formula & symmetry & functional & remark & mean density of states in a window of roughly ±0.2 eV centred on E$_F$ [states/eV per atom] & ⟨v$_F$⟩ [10⁵ m/s] & spin polarization near E$_F$ [%] & maximum site-projected spin moment [μ_B] \\
\hline
Mn$_2$Ni & I4/mmm, tetragonal & GGA-PBE & not the ground state & 1.404 & 2.551 & 25.51 & 1.133 \\